crystal  case  functional  remark  shortest bond from adsorbate O to surface Ga [Å]  largest change in oxygen-hydrogen bond length on adsorption [Å]
H2O adsorbed on bare In0.5Ga0.5As(110)  coverage 0.69 per nm², intact  r2SCAN+rVV10  the alloy is an ordered stand-in  2.14  0.021